Simulation summary

We ran HISS on a sheet of SnAu2F8 (P-1) (2 layers) (remark: doubtful) and found that its hole mass (harmonic mean over directions) is 5.194 m_e.
When CoTeBr (C2/m) is calculated with optPBE-vdW (remark: doubtful), the hole mass (harmonic mean over directions) is 1.883 m_e.